CaAu4Zn2Sn (space group R-3m, rhombohedral)
functional: r2SCAN
resistivity × MFP, worst axis: 20.3 ×10⁻¹⁶ Ω m²